According to BEEF-vdW on rev-vdW-DF2 geometries, an ordered monolayer of the thiol C11H24S (R-SH → RS* + ½ H2, R = undecyl) on pristine Cu(111) (1-molecule cell, 3.64 molecules/nm²) (remark: not checked against measurements; without the metal adatoms that real thiolates bind) has a reaction energy per molecule relative to the uncoated surface and gas-phase molecules (negative = favorable) of -1.30 eV.
At the optB88-vdW on rev-vdW-DF2 geometries level, an ordered monolayer of the thiol C18H38S (R-SH → RS* + H*, R = octadecyl, H* on a surface anion) on bare monoclinic HfO2(001) substrate (2-molecule cell, 2.53 molecules/nm²) (remark: not checked against measurements; includes a rearrangement of the surface) shows a reaction energy per molecule relative to the uncoated surface and gas-phase molecules (negative = favorable) of -3.59 eV.
At the r²SCAN+rVV10 on rev-vdW-DF2 geometries level, an ordered monolayer of the alcohol C12H26O (R-OH → RO* + H*, R = dodecyl, H* on a surface anion) on bare α-Al2O3(0001) (5.11 molecules per nm², 1 per cell) (remark: not checked against measurements) shows a reaction energy per molecule relative to the uncoated surface and gas-phase molecules (negative = favorable) of -2.63 eV.
According to r²SCAN+rVV10 on rev-vdW-DF2 geometries, an ordered monolayer of the amine C18H39N (R-NH2 → RNH2*, R = octadecyl) on bare W(110) (4.72 molecules per nm², 1 per cell) (remark: not checked against measurements) has a reaction energy per molecule relative to the uncoated surface and gas-phase molecules (negative = favorable) of -2.64 eV and a work function of the unfunctionalized surface of 5.02 eV.
At the BEEF-vdW on rev-vdW-DF2 geometries level, an ordered monolayer of the amine C12H27N (R-NH2 → RNH2*, R = dodecyl) on bare anatase TiO2(101) (2.58 molecules per nm², 1 per cell) (remark: not checked against measurements) shows a reaction energy per molecule relative to the uncoated surface and gas-phase molecules (negative = favorable) of -1.74 eV.
According to rev-vdW-DF2, an ordered monolayer of the phosphonic acid C11H25O3P (R-PO(OH)2 → RPO3H* + H*, R = undecyl, H* on a surface anion) on bare Cu2O(111) (4.84 molecules per nm², 3 per cell) (remark: not checked against measurements; a non-stoichiometric surface may be more stable; not every molecule is bonded to the surface; protons moved, so the layer isn't quite the equation's product; includes a rearrangement of the surface) has a reaction energy per molecule relative to the uncoated surface and gas-phase molecules (negative = favorable) of -2.76 eV and a reaction energy per unit area relative to the uncoated surface and gas-phase molecules (negative = favorable) of -13.3 eV/nm².
According to optB88-vdW on rev-vdW-DF2 geometries, an ordered monolayer of the alkyne C14H26 (R-C≡CH → RCC* + ½ H2, R = dodecyl) on pristine Mo(110) (2-molecule cell, 4.09 molecules/nm²) (remark: not checked against measurements) has a reaction energy per molecule relative to the uncoated surface and gas-phase molecules (negative = favorable) of -4.52 eV.